Simulation summary

## tantalum monoboride (TaB) (Cmcm, orthorhombic)
DFT (r2SCAN) results
wavenumber of the lowest-lying optical phonon at the Brillouin zone centre (negative if imaginary): 169.1 1/cm

## Cd5Se2Te3 (R3m)
DFT (r2SCAN) results
wavenumber of the lowest-lying optical phonon at the Brillouin zone centre (negative if imaginary): 21.46 1/cm
mean phonon thermal conductivity κ_ph at a temperature of 300 K: 4.041 W/(m K)
300 K lattice thermal conductivity (LTC) transverse to the c axis: 4.166 W/(m K)
phonon thermal conductivity along the c-axis at room temperature: 3.792 W/(m K)
directionally averaged lattice thermal conductivity at room temperature without isotope scattering: 4.095 W/(m K)

## L12 Ni3Co
DFT (r2SCAN) results
wavenumber of the lowest-lying optical phonon at the Brillouin zone centre (negative if imaginary): 214.8 1/cm

## TiAgAl (P63/mmc), on the lattice of TiPdAl
DFT (PBEsol) results
wavenumber of the lowest-lying optical phonon at the Brillouin zone centre (negative if imaginary): 84.74 1/cm